According to GGA-PBEsol, orthorhombic TaNbPt$_{3}$ [Cmcm] (remark: without LO-TO splitting) has a top zone-centre optical mode of 244 cm-1.